Crystal & Symmetry & Functional & Volume [Å³ per atom] \\
\hline
HfZrTi2N4 & P4mm & r2SCAN+rVV10 & 10.7 \\
RhAsS & P213 & MACE-MPA-0 (machine-learned potential) & 16.8 \\